Computed values

1. rock salt TaC [Fm3̄m], substitutional Li impurity at the Ta site: DFT-PBEsol (remark: not checked against measurements) change in defect formation energy at -1.5% volumetric strain under hydrostatic deformation -68 meV, change in defect formation energy at +1.5% volumetric strain under hydrostatic deformation 55 meV, change in defect formation energy at -2% biaxial strain in the (001) plane -223 meV, change in defect formation energy at +2% biaxial strain in the (001) plane 73 meV, change in defect formation energy at -1% strain under uniaxial stress along [100] -38 meV, change in defect formation energy at +1% strain under uniaxial stress along [100] 19 meV
2. wurtzite AlN [P63mc], Be on Al's site next to C on N's site, in its lowest form at each charge: DFT-HSE06 (remark: not checked against measurements) formation energy relative to the unstrained crystal at -1.5% hydrostatic volume strain, charge -1, Fermi energy at the valence band edge 7 meV, formation energy relative to the unstrained crystal at +1.5% hydrostatic volume strain, charge -1, Fermi energy at the valence band edge -15 meV, change in defect formation energy at -2% biaxial strain in the (001) plane for charge state -1, with the Fermi level at the VBM 230 meV, change in defect formation energy at +2% biaxial strain in the (001) plane for charge state -1, with the Fermi level at the VBM -258 meV, E_form(ε = -1%) − E_form(ε = 0), uniaxial σ ∥ [100], q = -1, E_F = E_V, lowest-energy orientation 46 meV, E_form(ε = +1%) − E_form(ε = 0), uniaxial σ ∥ [100], q = -1, E_F = E_V, lowest-energy orientation -48 meV
3. wurtzite GaN, pair made of a substitutional Mn impurity at the Ga site and a Ga vacancy, lowest-energy structure taken separately for each charge: DFT-HSE06 (remark: the spin is unsure; not checked against measurements) formation energy relative to the unstrained crystal at -1.5% hydrostatic volume strain, charge -1, Fermi energy at the valence band edge 40 meV, formation energy relative to the unstrained crystal at +1.5% hydrostatic volume strain, charge -1, Fermi energy at the valence band edge -57 meV, change in defect formation energy at -2% biaxial strain in the (001) plane for charge state -1, with the Fermi level at the VBM 133 meV, change in defect formation energy at +2% biaxial strain in the (001) plane for charge state -1, with the Fermi level at the VBM -411 meV, E_form(ε = -1%) − E_form(ε = 0), uniaxial σ ∥ [100], q = -1, E_F = E_V, lowest-energy orientation -25 meV, E_form(ε = +1%) − E_form(ε = 0), uniaxial σ ∥ [100], q = -1, E_F = E_V, lowest-energy orientation -104 meV
4. cuprite (Cu₂O), pair made of a substitutional Cl impurity at the O site and an O vacancy, lowest-energy structure taken separately for each charge: DFT-HSE06 (remark: not checked against measurements) formation energy relative to the unstrained crystal at -1.5% hydrostatic volume strain, charge -1, Fermi energy at the valence band edge -118 meV, formation energy relative to the unstrained crystal at +1.5% hydrostatic volume strain, charge -1, Fermi energy at the valence band edge 92 meV, formation energy shift for q = -1 at E_F = E_V under -2% in-plane biaxial strain on (001), energetically preferred orientation -149 meV, formation energy shift for q = -1 at E_F = E_V under +2% in-plane biaxial strain on (001), energetically preferred orientation -80 meV, E_form(ε = -1%) − E_form(ε = 0), uniaxial σ ∥ [110], q = -1, E_F = E_V, lowest-energy orientation -96 meV, E_form(ε = +1%) − E_form(ε = 0), uniaxial σ ∥ [110], q = -1, E_F = E_V, lowest-energy orientation -62 meV
5. monoclinic ZrO2 [P21/c], Nb on Zr's site next to Y on Zr's site, in its lowest form at each charge: DFT-HSE06 (remark: not checked against measurements) ΔE_f (q = 0) at a hydrostatic volume change ΔV/V_0 = -1.5% 40 meV, ΔE_f (q = 0) at a hydrostatic volume change ΔV/V_0 = +1.5% -48 meV, strain-induced shift in formation energy under -2% in-plane biaxial strain on (001), charge state q = 0 33 meV, strain-induced shift in formation energy under +2% in-plane biaxial strain on (001), charge state q = 0 -65 meV, formation energy relative to the unstrained crystal at -1% strain under [100] uniaxial stress, defect charge 0 10 meV, formation energy relative to the unstrained crystal at +1% strain under [100] uniaxial stress, defect charge 0 -12 meV
6. rock-salt TiC [Fm-3m], Be on Ti's site: DFT-PBEsol (remark: not checked against measurements) change in defect formation energy at -1.5% volumetric strain under hydrostatic deformation -44 meV, change in defect formation energy at +1.5% volumetric strain under hydrostatic deformation 34 meV, change in defect formation energy at +2% biaxial strain in the (001) plane 5 meV, change in defect formation energy at -1% strain under uniaxial stress along [100] -29 meV, change in defect formation energy at +1% strain under uniaxial stress along [100] 6 meV
7. wurtzite ZnO, substitutional Tc impurity at the Zn site, lowest-energy structure taken separately for each charge: DFT-HSE06 (remark: not checked against measurements) formation energy relative to the unstrained crystal at -1.5% hydrostatic volume strain, charge +3, Fermi energy at the valence band edge 228 meV, formation energy relative to the unstrained crystal at +1.5% hydrostatic volume strain, charge +3, Fermi energy at the valence band edge -229 meV, change in defect formation energy at -2% biaxial strain in the (001) plane for charge state +3, with the Fermi level at the VBM 481 meV, change in defect formation energy at +2% biaxial strain in the (001) plane for charge state +3, with the Fermi level at the VBM -536 meV, E_form(ε = -1%) − E_form(ε = 0), uniaxial σ ∥ [100], q = +3, E_F = E_V, lowest-energy orientation 121 meV, E_form(ε = +1%) − E_form(ε = 0), uniaxial σ ∥ [100], q = +3, E_F = E_V, lowest-energy orientation -25 meV
8. Si2N2O [Cmc21], N on O's site next to a vacancy of O, in its lowest form at each charge: DFT-HSE06 (remark: the supercell may bias an open shell's anisotropy; not checked against measurements) ΔE_f (q = 0) at a hydrostatic volume change ΔV/V_0 = -1.5% -78 meV, strain-induced shift in formation energy under -2% in-plane biaxial strain on (001), charge state q = 0 -313 meV, formation energy relative to the unstrained crystal at -1% strain under [100] uniaxial stress, defect charge 0 -137 meV
9. 3C-SiC [F4̄3m], pair made of a substitutional O impurity at the C site and a Si vacancy, lowest-energy structure taken separately for each charge: DFT-HSE06 (remark: not checked against measurements) formation energy relative to the unstrained crystal at -1.5% hydrostatic volume strain, charge -1, Fermi energy at the valence band edge -20 meV, formation energy relative to the unstrained crystal at +1.5% hydrostatic volume strain, charge -1, Fermi energy at the valence band edge 5 meV, E_form(ε = -1%) − E_form(ε = 0), uniaxial σ ∥ [110], q = -1, E_F = E_V, lowest-energy orientation -129 meV
10. anatase (TiO₂), pair made of a substitutional Al impurity at the Ti site and a substitutional Y impurity at the Ti site, lowest-energy structure taken separately for each charge: DFT-HSE06 (remark: not checked against measurements) ΔE_f (q = 0) at a hydrostatic volume change ΔV/V_0 = -1.5% 282 meV, ΔE_f (q = 0) at a hydrostatic volume change ΔV/V_0 = +1.5% -294 meV, strain-induced shift in formation energy under -2% in-plane biaxial strain on (001), charge state q = 0 5 meV, E_form(ε = -1%) − E_form(ε = 0), uniaxial σ ∥ [100], q = 0, lowest-energy orientation -36 meV, E_form(ε = +1%) − E_form(ε = 0), uniaxial σ ∥ [100], q = 0, lowest-energy orientation -43 meV
11. alpha-Al₂O₃, pair made of a substitutional Mg impurity at the Al site and a substitutional Zn impurity at the Al site, lowest-energy structure taken separately for each charge: DFT-HSE06 (remark: the supercell may bias an open shell's anisotropy; not checked against measurements) ΔE_f (q = 0) at a hydrostatic volume change ΔV/V_0 = -1.5% 217 meV, ΔE_f (q = 0) at a hydrostatic volume change ΔV/V_0 = +1.5% -219 meV, strain-induced shift in formation energy under -2% in-plane biaxial strain on (001), charge state q = 0 418 meV, strain-induced shift in formation energy under +2% in-plane biaxial strain on (001), charge state q = 0 -484 meV, E_form(ε = -1%) − E_form(ε = 0), uniaxial σ ∥ [100], q = 0, lowest-energy orientation 48 meV, E_form(ε = +1%) − E_form(ε = 0), uniaxial σ ∥ [100], q = 0, lowest-energy orientation -100 meV
12. β-Si₃N₄ [P6₃/m], pair made of a substitutional Hf impurity at the Si site and a substitutional O impurity at the N site, lowest-energy structure taken separately for each charge: DFT-HSE06 (remark: not checked against measurements) formation energy relative to the unstrained crystal at -1.5% hydrostatic volume strain, charge +1, Fermi energy at the valence band edge 248 meV, formation energy relative to the unstrained crystal at +1.5% hydrostatic volume strain, charge +1, Fermi energy at the valence band edge -245 meV, change in defect formation energy at -2% biaxial strain in the (001) plane for charge state +1, with the Fermi level at the VBM 424 meV, change in defect formation energy at +2% biaxial strain in the (001) plane for charge state +1, with the Fermi level at the VBM -499 meV, E_form(ε = -1%) − E_form(ε = 0), uniaxial σ ∥ [100], q = +1, E_F = E_V, lowest-energy orientation 0 meV, E_form(ε = +1%) − E_form(ε = 0), uniaxial σ ∥ [100], q = +1, E_F = E_V, lowest-energy orientation -153 meV
13. MgO [Fm-3m], Li on Mg's site next to Na on Mg's site, in its lowest form at each charge: DFT-HSE06 (remark: the supercell may bias an open shell's anisotropy; not checked against measurements) formation energy relative to the unstrained crystal at -1.5% hydrostatic volume strain, charge -1, Fermi energy at the valence band edge 95 meV, formation energy relative to the unstrained crystal at +1.5% hydrostatic volume strain, charge -1, Fermi energy at the valence band edge -99 meV, formation energy shift for q = -1 at E_F = E_V under -2% in-plane biaxial strain on (001), energetically preferred orientation 95 meV, formation energy shift for q = -1 at E_F = E_V under +2% in-plane biaxial strain on (001), energetically preferred orientation -242 meV, E_form(ε = -1%) − E_form(ε = 0), uniaxial σ ∥ [110], q = -1, E_F = E_V, lowest-energy orientation -21 meV, E_form(ε = +1%) − E_form(ε = 0), uniaxial σ ∥ [110], q = -1, E_F = E_V, lowest-energy orientation -113 meV
14. hafnium zirconium oxide (HfZrO₄) [Pc], pair made of a substitutional F impurity at the O site and a substitutional Sr impurity at the Hf site, ordered phase of the alloy, minimum-energy defect configuration at each q: DFT-HSE06 (remark: unreliable, as a carrier is only weakly bound; not checked against measurements) formation energy relative to the unstrained crystal at -1.5% hydrostatic volume strain, charge -3, Fermi energy at the valence band edge 325 meV, formation energy relative to the unstrained crystal at +1.5% hydrostatic volume strain, charge -3, Fermi energy at the valence band edge -319 meV, change in defect formation energy at -2% biaxial strain in the (001) plane for charge state -3, with the Fermi level at the VBM 248 meV, change in defect formation energy at +2% biaxial strain in the (001) plane for charge state -3, with the Fermi level at the VBM -318 meV, change in defect formation energy at -1% strain under uniaxial stress along [100], charge state -3, Fermi level at the VBM -3 meV, change in defect formation energy at +1% strain under uniaxial stress along [100], charge state -3, Fermi level at the VBM -7 meV
15. rutile SnO₂, pair made of a substitutional Ga impurity at the Sn site and a substitutional Ga impurity at the Sn site, lowest-energy structure taken separately for each charge: DFT-HSE06 (remark: the pair may not be bound; not checked against measurements) formation energy relative to the unstrained crystal at -1.5% hydrostatic volume strain, charge -2, Fermi energy at the valence band edge -143 meV, formation energy relative to the unstrained crystal at +1.5% hydrostatic volume strain, charge -2, Fermi energy at the valence band edge 127 meV, change in defect formation energy at -2% biaxial strain in the (001) plane for charge state -2, with the Fermi level at the VBM -158 meV, change in defect formation energy at +2% biaxial strain in the (001) plane for charge state -2, with the Fermi level at the VBM 65 meV, change in defect formation energy at -1% strain under uniaxial stress along [100], charge state -2, Fermi level at the VBM -7 meV, change in defect formation energy at +1% strain under uniaxial stress along [100], charge state -2, Fermi level at the VBM 16 meV
16. diamond cubic Si [Fd-3m], Pt on Si's site next to interstitial H, in its lowest form at each charge: DFT-HSE06 formation energy relative to the unstrained crystal at -1.5% hydrostatic volume strain, charge +1, Fermi energy at the valence band edge 9 meV, formation energy relative to the unstrained crystal at +1.5% hydrostatic volume strain, charge +1, Fermi energy at the valence band edge -9 meV, formation energy shift for q = +1 at E_F = E_V under -2% in-plane biaxial strain on (001), energetically preferred orientation -38 meV, formation energy shift for q = +1 at E_F = E_V under +2% in-plane biaxial strain on (001), energetically preferred orientation -20 meV, E_form(ε = -1%) − E_form(ε = 0), uniaxial σ ∥ [110], q = +1, E_F = E_V, lowest-energy orientation 38 meV, E_form(ε = +1%) − E_form(ε = 0), uniaxial σ ∥ [110], q = +1, E_F = E_V, lowest-energy orientation -74 meV